Computed values

amorphous InGaZnO4 generated with a cooling rate of 270 K/ps, O atom (bonded to 2 Ga and 1 Zn; 3.89 Å from the defect) at an O vacancy holding two H (charge 0; as two H on metals; the missing O was bonded to 2 In, 1 Ga and 1 Zn; nearest metals Ga at 1.8 Å, In at 2.2 Å, In at 2.3 Å, Zn at 2.3 Å and In at 3.6 Å)
functional: r2SCAN
remark: such values missed their lab check; a learned potential made the glass
¹⁷O quadrupole coupling constant (C_Q): 5.69 MHz
asymmetry parameter η of the electric field gradient tensor: 0.40